First-principles data

1. Y4Se3S2 (C2/m), (101) surface: DFT (r2SCAN) vacuum work function 3.12 eV
2. barium cadmium chromium sulfide Ba₁₇CdCr₁₂S₃₆ (P1), (1 0 1̄) face: DFT (r2SCAN) (remark: may be polar) surface energy 0.65 J/m²
3. CuAlTe₂ (copper aluminum telluride) (I4̄2d): r2SCAN+rVV10 vertical energy gap from the conduction band edge to the next band up 0.20 eV, smallest separation ΔE_min to the next band for near-edge hole states 0.00 eV, lowest hole effective mass in any crystal direction 0.53 m0, largest principal effective mass of holes 0.58 m0, magnitude of the exchange splitting of the valence band edge 0.00 eV, vertical energy spacing from the valence band edge to the next band below 0.07 eV
4. cubic GeTe (Fm-3m), (100) surface: r2SCAN+rVV10 ionization potential (IP) 4.40 eV